First-principles data

We ran LDA on r²SCAN geometries on [010](100) slip in Ga2O3 (space group C2/m) (between atomic planes 1.82 Å apart, axes b < c < a) (remark: not checked against measurements) and found that its unstable stacking energy, atoms relaxed laterally as well as along the fault normal is 1352 mJ/m².